DFT results

Sr$_{3}$As$_{11}$P$_{3}$ (space group P2$_{1}$) by r²SCAN+rVV10 -> density 4.55 g/cm³, signed distance to the hull of all other phases (positive above) 39 meV/atom, cohesive energy of the solid 3.45 eV per atom
MgSc$_{2}$S$_{4}$ (space group Fd$\bar{3}$m) by r2SCAN -> density 2.66 g/cm³, signed distance to the hull of all other phases (positive above) -14 meV/atom, cohesive energy of the solid 5.15 eV per atom
rock-salt HgSe (space group Fm-3m) by r²SCAN+rVV10 -> density 10.02 g/cm³, signed distance to the hull of all other phases (positive above) 112 meV/atom, cohesive energy of the solid 1.86 eV per atom, N(E$_{F}$) 0.57 per eV per atom; vs experiment: HgSe (F-43m): cohesive energy = 344 kJ/mol (heats of formation); HgSe (tiemannite, F-43m): density = 8.3 g/cm³
Tl$_{4}$Te$_{3}$ (space group I$\bar{4}$3d) by r²SCAN+rVV10 -> density 8.93 g/cm³, signed distance to the hull of all other phases (positive above) 38 meV/atom, cohesive energy of the solid 2.69 eV per atom, N(E$_{F}$) 0.46 per eV per atom
defect chalcopyrite CdAl$_{2}$S$_{4}$ by r²SCAN+rVV10 -> density 3.13 g/cm³, signed distance to the hull of all other phases (positive above) -29 meV/atom, cohesive energy of the solid 4.17 eV per atom; vs experiment: density = 3.06 g/cm³ (thiogallate)
GeO$_{2}$ (space group P4$_{1}$2$_{1}$2) by r²SCAN+rVV10 -> density 4.14 g/cm³, signed distance to the hull of all other phases (positive above) 123 meV/atom, cohesive energy of the solid 5.03 eV per atom; vs experiment: GeO2 (amorphous): density = 3.647 g/cm³; GeO2 (rutile, P42/mnm): cohesive energy = 340.9 kcal/mol
RuGa2 (space group I4/mmm) by r²SCAN+rVV10 -> density 9.62 g/cm³, signed distance to the hull of all other phases (positive above) 75 meV/atom, cohesive energy of the solid 4.63 eV per atom, N(E$_{F}$) 0.10 per eV per atom
Heusler Rh2MnSn (space group Fm-3m) by r2SCAN -> density 10.31 g/cm³, cohesive energy of the solid 4.94 eV per atom, N(E$_{F}$) 0.29 per eV per atom
V2O5 (space group Cc) by r2SCAN -> density 3.20 g/cm³, signed distance to the hull of all other phases (positive above) 13 meV/atom, cohesive energy of the solid 5.83 eV per atom; vs experiment: V2O5 (Pmmn): cohesive energy = 5.6292 eV per atom (0 K); V2O5 (rhombic, Pmmn): density = 3.357 g/cm³ (291 K)
MnFe$_{2}$As (space group Fm$\bar{3}$m) by r2SCAN -> density 8.58 g/cm³, signed distance to the hull of all other phases (positive above) 316 meV/atom, cohesive energy of the solid 3.76 eV per atom, N(E$_{F}$) 0.54 per eV per atom
Pb₃InPSe₃ (space group R3m) by rev-vdW-DF2 -> density 7.20 g/cm³, signed distance to the hull of all other phases (positive above) 67 meV/atom
MgMn$_{2}$As$_{2}$ (space group P$\bar{3}$m1) by r²SCAN+rVV10 -> density 4.90 g/cm³, cohesive energy of the solid 3.52 eV per atom